BaLa<sub>2</sub>CdS<sub>5</sub> (I4/mcm) | PET-OMat-S (machine-learned potential) | bulk elastic modulus 52 GPa
Mg2NiPdO6 (R3) | DFT-LDA | calculated lowest direct band-gap energy E<sub>dir</sub> 1.194 eV
Na2BePbP2 (P3m1), -3% biaxial strain in the (0001) plane | r2SCAN meta-GGA | calculated lowest direct band-gap energy E<sub>dir</sub> 0.787 eV
NbSi (F-43m) | DFT-LDA | calculated bandgap 0.0 eV
RePt5 (P-62m) | r2SCAN meta-GGA | formation enthalpy 0.0 eV per atom
WCl6 (R-3), at 3 GPa | r²SCAN+rVV10 (remark: doubtful) | average electron effective mass 1.04 m_e
trichromium silicide (Fm-3m) | DFT-LDA | elastic constant C<sub>12</sub> 220.9 GPa | elastic constant C<sub>44</sub> 139.9 GPa | maximum atom-resolved spin moment 0.490 μB | ν<sub>H</sub> 0.335 | polycrystalline longitudinal sound velocity 7.385 km s⁻¹ | polycrystalline shear wave velocity 3.680 km s⁻¹; vs measured: Cr3Si (Pm-3n): Poisson's ratio 0.286
YGa<sub>5</sub>AlN<sub>7</sub> (R3m) | SevenNet-l3i5 (machine-learned potential) | mean atomic volume 10 Å^3/atom
Ba<sub>2</sub>La<sub>2</sub>O<sub>5</sub> (P2<sub>1</sub>/c), (001) biaxial strain, ε = +1.5% | PET-OMat-S (machine-learned potential) | E<sub>strained</sub> − E<sub>unstrained</sub> 2.903 meV per atom | average in-plane normal stress (+ tensile, − compressive) 1.596 GPa
lakargiite (calcium zirconate), at a pressure of 4 GPa | DD-r²SCANH | calculated lowest direct band-gap energy E<sub>dir</sub> 6.541 eV
TiNiGe half-Heusler, ε_[111] = +2.4%, uniaxial | r2SCAN meta-GGA | average electron effective mass 0.96 m_e
chromium ditelluride (Pnnm), (001) biaxial strain, ε = +0.5% | r2SCAN meta-GGA (remark: not the ground state) | mean atomic volume 26 Å^3/atom
RaMn<sub>2</sub>Bi<sub>2</sub> (I4/mmm) | MS-PBEl (remark: not the ground state) | near-Fermi-level density of states (DOS, window half-width ≈ 0.2 eV) 0.739 states/eV per atom | spin polarization ratio near the Fermi energy -49.82 % | maximum atom-resolved spin moment 4.059 μB
Bi2GaSbTe6 (Cm) | r²SCAN+rVV10 | hole effective mass m<sub>h</sub>* harmonically averaged over directions 0.204 m_e | energy relative to the Pm ordering with 30% unlike pairs -5.586 meV per atom
Ti<sub>4</sub>PdPtNi<sub>2</sub>Si<sub>4</sub> (Pm) | HSE06 hybrid DFT | mean atomic volume 15 Å^3/atom
C<sub>6</sub>H<sub>6</sub>Al<sub>2</sub>F<sub>2</sub>O<sub>4</sub> (P-1) | rVV10 | Voigt–Reuss–Hill shear modulus 11.56 GPa | VRH Young's modulus 30.13 GPa | ν<sub>H</sub> 0.303
CdHfN<sub>2</sub> (P3m1) | r²SCAN+D3(BJ)-ATM | static k value 36
CoFe<sub>7</sub>B<sub>4</sub> (Amm2), at a pressure of 12 GPa | DFT (PBEsol) | cell parameter a 6.936 Å | b-axis lattice constant 4.078 Å | cell length c 6.972 Å | volumetric mass density 8.305 g/cm³ | ⟨d<sub>NN</sub>⟩ 2.074 Å | shortest Fe nearest-neighbour distance 2.098 Å
Ga<sub>2</sub>SiO<sub>5</sub> (Cmcm) | r2SCAN meta-GGA | hole effective mass m<sub>h</sub>* harmonically averaged over directions 1.495 m_e | median energy of optical excitations 12.02 eV
PtCoNi (P3m1) | DFT (PBEsol) | near-Fermi-level density of states (DOS, window half-width ≈ 0.2 eV) 1.087 states/eV per atom | spin polarization ratio near the Fermi energy -65.73 % | maximum atom-resolved spin moment 1.949 μB
FeCuSe<sub>3</sub> (R-3) | DFT (PBEsol) | mean atomic volume 17 Å^3/atom
PdAgZnAl (F-43m) | PET-OMat-S (machine-learned potential) | formation enthalpy -0.4 eV per atom
PbGe<sub>2</sub>SSe<sub>2</sub> (P3m1) | DFT (PBEsol) | cell parameter a 3.985 Å | cell length c 19.96 Å | volumetric mass density 6.563 g/cm³ | ⟨d<sub>NN</sub>⟩ 2.754 Å
ordered ZnS<sub>0.5</sub>Se<sub>0.5</sub> (Cm), ε_[100] = -1%, uniaxial | DFT-LDA | calculated bandgap 1.7 eV
K<sub>5</sub>CuO<sub>2</sub>Te (P4/mmm) | r2SCAN meta-GGA | Voigt–Reuss–Hill shear modulus 11.53 GPa | VRH Young's modulus 30.02 GPa | elastic constant C<sub>11</sub> 46.65 GPa | elastic constant C<sub>12</sub> 9.60 GPa | elastic constant C<sub>13</sub> 16.32 GPa
C6H4N2O (P21/c), at 2 GPa | rVV10 (remark: doubtful) | hole effective mass m<sub>h</sub>* harmonically averaged over directions 3.985 m_e
AgSnBi (P-43m) | DFT (PBEsol) | bulk elastic modulus 66 GPa
Ti<sub>4</sub>WCu<sub>3</sub> (P4/mmm), (100) biaxial strain, ε = -4.5% | WC | magnetization M 0.2 μB per atom
ZrCo2Al (Fm-3m) | MACE-MPA-0 (machine-learned potential) | mean atomic volume 14 Å^3/atom
Co3Ga2Al (I4/mmm), I4/mmm order with 67% unlike pairs | SevenNet-0 (machine-learned potential) | bulk elastic modulus 187 GPa
C<sub>10</sub>H<sub>22</sub>MnN<sub>4</sub>O<sub>16</sub>P<sub>4</sub> (P-1), at a pressure of 7.5 GPa | rVV10 (remark: without LO-TO splitting) | top zone-centre optical mode 3407 cm-1
Be<sub>3</sub>Zn<sub>3</sub>S<sub>4</sub>Te<sub>2</sub> (P3m1) | PET-OMat-S (machine-learned potential) | Voigt–Reuss–Hill shear modulus 35.89 GPa | VRH Young's modulus 90.84 GPa | elastic constant C<sub>11</sub> 114.1 GPa | elastic constant C<sub>12</sub> 42.84 GPa | elastic constant C<sub>13</sub> 31.64 GPa | elastic constant C<sub>33</sub> 141.2 GPa